Calculated properties

r2SCAN ΔSCF on r2SCAN+rVV10 geometries run on bare monoclinic ZrO2(-111), surface Zr atom (bonded to 6 O, and to 2 F of the adsorbate; 0.4 Å below the adsorbate-free surface's top heavy atom) beside reacted XeF2 (split into Xe (on Zr) and 2 × F (on Zr)), coverage 0.75 per nm² (remark: its lab check passed, but had no case like this; its calibration, in a metal, may not carry over; other products may be lower; less sure for a transition metal in a compound) finished: Zr 3d5/2 core-electron binding energy (CEBE) from the adsorbate-free substrate's vacuum level on a scale anchored to one measured line = 186.82 eV